Calculated properties

r2SCAN predicts that Er on Ga's site in zinc-blende GaAs [F-43m] (neutral) has an off-center displacement of Er of 0.00 Å.
r2SCAN gives an Er_Al center in corundum (Al2O3) (zero net charge) an off-center displacement of Er of 0.28 Å.